Ta4NbGe (Amm2)
functional: OFR2
remark: doubtful: it includes the strain energy of another functional's geometry
formation energy: -0.11 eV/atom

Ti3Zn2O (P4132)
functional: vdW-DF2
remark: doubtful: it includes the strain energy of another functional's geometry
formation energy: -1.02 eV/atom

Ba2CaF6 (Immm)
functional: PET-MAD-S 1.6 (machine-learned potential)
formation energy: -4.20 eV/atom

Sr4Ag4TeS3Br4 (I4mm, tetragonal)
functional: HSE06 hybrid DFT
formation energy: -1.31 eV/atom